{"compound": "Hf3VSe8", "system": "arsenic substituting for selenium (next to 3 Hf) in a sheet, 12.5% As", "method": "PBEsol", "remark": "doubtful", "density of states within about 0.4 eV of the Fermi level [states/eV per atom]": 0.462, "net spin moment of the cell [μB]": 0.874, "largest spin moment on one atom [μB]": 0.964}
{"compound": "Al2PBi", "space_group": "No. 166", "system": "hafnium substituting for aluminum, under -1.2% of biaxial strain in the (0001) plane, 5.56% Hf", "method": "PBEsol", "density of states within about 0.4 eV of the Fermi level [states/eV per atom]": 0.420}
{"compound": "Ni6GaSi", "space_group": "No. 123", "system": "platinum substituting for nickel (next to 8 Ni and 4 Si), 8.33% Pt", "method": "RPBE", "remark": "doubtful", "density of states within about 0.4 eV of the Fermi level [states/eV per atom]": 0.702, "spin polarisation near the Fermi level [%]": -25.31}
{"compound": "Ta2NbVTeSe7", "system": "2D sheet", "method": "PBE", "density of states within about 0.4 eV of the Fermi level [states/eV per atom]": 0.515, "spin polarisation near the Fermi level [%]": 9.76, "largest spin moment on one atom [μB]": 1.306}
{"compound": "MoSeTe", "space_group": "No. 6", "method": "optB88-vdW", "density of states within about 0.4 eV of the Fermi level [states/eV per atom]": 0.338}
{"compound": "potarite (PdHg)", "space_group": "No. 123", "method": "PBE", "density of states within about 0.4 eV of the Fermi level [states/eV per atom]": 0.312}
{"compound": "ZrCuSiAs", "space_group": "P4/nmm", "system": "Ga substituting for Si, 12.5% Ga", "method": "PBE", "density of states within about 0.4 eV of the Fermi level [states/eV per atom]": 0.204}
{"compound": "Ba2TiNbO6", "space_group": "No. 65", "method": "r2SCAN+D3(BJ)", "density of states within about 0.4 eV of the Fermi level [states/eV per atom]": 0.225}
{"compound": "CeNi2GaAs", "space_group": "No. 42", "method": "PBE", "density of states within about 0.4 eV of the Fermi level [states/eV per atom]": 1.647}
{"compound": "Co2NiRuSi8", "space_group": "No. 69", "system": "neutral silicon vacancy, 24-atom cell", "method": "PBEsol", "density of states within about 0.4 eV of the Fermi level [states/eV per atom]": 0.391}
{"compound": "L21-TiNi2Al", "system": "neutral titanium vacancy, 32-atom cell", "method": "WC", "density of states within about 0.4 eV of the Fermi level [states/eV per atom]": 0.761}
{"compound": "Fe2PtPd", "space_group": "No. 139", "system": "neutral palladium vacancy, 32-atom cell", "method": "PBEsol", "density of states within about 0.4 eV of the Fermi level [states/eV per atom]": 0.765, "spin polarisation near the Fermi level [%]": -52.68, "net spin moment of the cell [μB]": 53.05, "largest spin moment on one atom [μB]": 2.987}
{"compound": "BAlSb2", "space_group": "No. 160", "system": "zinc substituting for boron, 1 in 7", "method": "PBE+D3(BJ)", "density of states within about 0.4 eV of the Fermi level [states/eV per atom]": 0.126}
{"compound": "RhPtO4", "space_group": "No. 65", "system": "neutral oxygen vacancy (next to 2 Pt and 1 Rh), 24-atom cell", "method": "LDA", "density of states within about 0.4 eV of the Fermi level [states/eV per atom]": 0.657}
{"compound": "Pt2CuAl6", "space_group": "P-3m1", "method": "r2SCAN", "density of states within about 0.4 eV of the Fermi level [states/eV per atom]": 0.319}
{"compound": "MgAl3B8", "space_group": "No. 47", "system": "neutral carbon at an interstitial site, 48-atom cell", "method": "PBEsol", "density of states within about 0.4 eV of the Fermi level [states/eV per atom]": 0.107}